Computed values

Ca3Ni3Al [Cmcm, #63] was studied in r²SCAN, where its Ca-3d N(E_F) per eV per Ca atom equals 0.28, its Ni-3d N(E_F) per eV per Ni atom equals 0.43 and its Al-3p N(E_F) per eV per Al atom equals 0.51.

Within r2SCAN+rVV10, BiAsSe3 [P21/m] is found to have a m_e* of 0.26 m0.

NaEu2O3 [Immm, #71] was studied in r²SCAN, where its magnetization equals 1.67 T and its spin polarization at the Fermi level equals 100 %.

MgAlCrO4 [Imma] was studied in r2SCAN+U, where its bulk modulus equals 193 GPa.